Simulation summary

MgS₀.₁₈₇₅Se₀.₈₁₂₅/CdSe₀.₆₂₅Te₀.₃₇₅ heterojunction, pseudomorphic on ZnTe(001) | HSE06 + spin-orbit coupling | band offset CBM(CdSe₀.₆₂₅Te₀.₃₇₅) − CBM(MgS₀.₁₈₇₅Se₀.₈₁₂₅) -1.070 eV | band offset VBM(MgS₀.₁₈₇₅Se₀.₈₁₂₅) − VBM(CdSe₀.₆₂₅Te₀.₃₇₅) -1.268 eV | calculated band gap of MgS₀.₁₈₇₅Se₀.₈₁₂₅ 3.405 eV | calculated band gap of CdSe₀.₆₂₅Te₀.₃₇₅ 1.067 eV
AlP₀.₆₈₇₅Sb₀.₃₁₂₅/Al₀.₈₇₅Ga₀.₁₂₅As heterojunction, pseudomorphic on AlAs₀.₅P₀.₅(001) | HSE06 + spin-orbit coupling | band offset CBM(Al₀.₈₇₅Ga₀.₁₂₅As) − CBM(AlP₀.₆₈₇₅Sb₀.₃₁₂₅) 0.219 eV | band offset VBM(AlP₀.₆₈₇₅Sb₀.₃₁₂₅) − VBM(Al₀.₈₇₅Ga₀.₁₂₅As) 0.402 eV | calculated band gap of AlP₀.₆₈₇₅Sb₀.₃₁₂₅ 1.205 eV | calculated band gap of Al₀.₈₇₅Ga₀.₁₂₅As 1.826 eV